First-principles data

| crystal | case | theory | remark | quadrupole coupling C_Q of ¹⁷O [MHz] |
|---|---|---|---|---|
| amorphous InGaZnO4 | O atom (bonded to 2 In and 1 Zn; 3.77 Å from the defect) at interstitial H (charge +1; as a hydroxyl; nearest metals Zn at 2.2 Å, In at 2.5 Å, In at 2.6 Å, Ga at 2.6 Å and In at 2.7 Å) | LAK on r2SCAN geometries | such values missed their lab check; a learned potential made the glass | 3.07 |